DFT results

second transition state in the aqueous cleavage of the B-N bond of B(NH2)2-NHB(NH2)2 (a cluster model of boron nitride) by HF, 3 further explicit waters, etchant at 1 mol/L, associative path; at this point: H transfer by B3LYP-D4/C-PCM → B-N distance (bond to the leaving group) 1.555 Å, magnitude of the imaginary frequency 963 cm-1